First-principles data

Compound  Method  Remark  Result
ZrMo₂(100) (Fd3̄m)/GaN(112̄0) (P6₃mc) interface  r2SCAN+rVV10  this method failed a lab check: work of separation  work of separation W_sep 3.50 J/m^2
ScPt(111) (Pm3̄m)/InSe(0001) (P6₃/mmc) interface  r2SCAN+rVV10  this method failed a lab check: work of separation  work of separation W_sep 1.20 J/m^2
Cu₂CdSnTe₄(101) (I4̄2m)/CsPbBr₃(010) (Pnma) interface  r2SCAN+rVV10  -  work of separation W_sep 0.37 J/m^2; minimum atom–atom distance between film and substrate 2.43 Å; interface dipole Δ 0.28 eV
a-Al₂O₃–crystalline Ir₃Nb interface, with 2 O/nm² at the interface  r2SCAN with HSE06 band edges  a learned potential made the glass; doubtful  p-type barrier height 3.511 eV
NbSe₃(101̄) (P2₁/m)/Sm₂O₂S(0001) (P3̄m1) interface  r2SCAN+rVV10 with HSE06 band edges  this method failed a lab check: a barrier's change between two metals on one substrate; 4f levels left out  n-type barrier height 2.70 eV; p-type barrier height 1.23 eV
NbAl₃ on top of 3C-SiC(001)  r2SCAN with HSE06 band edges  this method failed its lab check  n-type barrier height 0.41 eV; p-type barrier height 1.81 eV
a-Mg₀.₈B₀.₂O₀.₈N₀.₂/Ge insulator-semiconductor interface  r²SCAN  a learned potential made the glass; this method failed its lab check  dielectric film density 2.623 g/cm³; ε∞ of the gate dielectric 2.937
InₓGa₁₋ₓSb (x = 0.875)/InₓAl₁₋ₓSb (x = 0.625) heterostructure, pseudomorphic on InAs₀.₃₁₂₅Sb₀.₆₈₇₅(110)  HSE06 with spin–orbit coupling  -  conduction-band offset (second layer minus the first layer) 0.414 eV; valence-band offset (first layer minus the second layer) 0.256 eV; computed band gap of the second layer 0.755 eV
Pd₂B on top of ZnO(0001̄)  r²SCAN  -  interfacial energy γ 0.93 J/m^2
rock salt-type VN(001) covered by Os(0001)  r2SCAN+rVV10  -  work of separation W_sep 2.80 J/m^2; interfacial work of adhesion (bounded above by 2γ of the metal) 2.80 J/m^2; θc 103 °; interface distance d_int 2.08 Å
amorphous Ta0.9Si0.1O1.78N0.45 on GaN  dielectric-dependent PBE0  a learned potential made the glass  computed energy gap of the insulator 4.243 eV
monolayer SnSe₂ stacked on monolayer MoₓW₁₋ₓTe₂ (x = 0.25)  HSE06 with r2SCAN's spin-orbit shift  unreliable, as it has next to no gap  computed band gap of the bottom layer 1.223 eV; computed band gap of the top layer 1.452 eV
a-HfO₂–crystalline TaW interface, with 2 O/nm² at the interface  r²SCAN  a learned potential made the glass  vacuum work function of the separated metal slab 4.926 eV; work of separation W_sep without relaxation 3.237 J/m^2
amorphous Mg0.7Si0.3O1.3 on 4H-SiC  r²SCAN  a learned potential made the glass  dielectric film density 2.801 g/cm³; ε∞ of the gate dielectric 2.596
FeB₄ on top of GaN(0001)  r²SCAN  -  interfacial energy γ 1.85 J/m^2
NiBr₂(0001) (R3̄m)/HgCdO₂(100) (C2/m) interface  r2SCAN+rVV10  -  work of separation W_sep 0.38 J/m^2; minimum atom–atom distance between film and substrate 3.28 Å; interface dipole Δ -0.15 eV
GeTe(112̄0) (R3m)/Ta₃N₅(001) (Cmcm) interface  r2SCAN+rVV10  -  work of separation W_sep 1.02 J/m^2; minimum atom–atom distance between film and substrate 1.97 Å; interface dipole Δ 1.55 eV
LaₓBi₁₋ₓScO₃ (x = 0.5)/KTaₓNb₁₋ₓO₃ (x = 0.75) heterostructure, pseudomorphic on La₀.₅Bi₀.₅ScO₃(001)  a dielectric-dependent hybrid with spin–orbit coupling  this method failed a lab check: barrier for electrons  conduction-band offset (second layer minus the first layer) -1.190 eV
monolayer BiBrTe stacked on monolayer arsenene  r2SCAN+rVV10  -  interface binding energy 11.89 meV Å⁻²; vertical distance between the layers 3.665 Å; interface dipole Δ -0.021 eV
Yb3Si5 on InAs(110)  r2SCAN with HSE06 band edges  this method failed a lab check: a barrier's change between two contacts on one III–V crystal; this method failed a lab check: a barrier's change between two nitrides or other such compounds on Si or Ge  n-type barrier height -0.47 eV; p-type barrier height 0.72 eV
Cr3Ga on AlSb(001)  r²SCAN  -  interfacial energy γ 1.72 J/m^2
Sr₀.₅Pb₀.₅Zr₀.₂₅Ge₀.₇₅O₃/PbTiO₃ heterostructure, pseudomorphic on Sr₀.₅Pb₀.₅Zr₀.₂₅Ge₀.₇₅O₃(001)  a dielectric-dependent hybrid with spin–orbit coupling  -  valence-band offset (first layer minus the second layer) -0.401 eV; computed band gap of the first layer 3.725 eV; computed band gap of the second layer 2.387 eV
HfN(100) (Fm3̄m)/Cu₃Sn(001) (Pmmn) interface  r2SCAN+rVV10  -  work of separation W_sep 1.88 J/m^2; minimum atom–atom distance between film and substrate 2.89 Å; work function of the film minus that of the substrate -2.41 eV
Fm-3m PbSe(110) on Cc Cu2SnS3(010)  r2SCAN+rVV10  -  work of separation W_sep 0.63 J/m^2; minimum atom–atom distance between film and substrate 2.63 Å; interface dipole Δ -1.13 eV